At the r2SCAN+rVV10 level, Cs5CuO2Se [P4/mmm] shows an elastic shear modulus of 8.3 GPa, an elastic modulus of 22.4 GPa, a Poisson's ratio (μ) of 0.34, a ρ_calc of 4.40 g/cm3, a B of 23.2 GPa and a universal anisotropy index A^U of 0.99.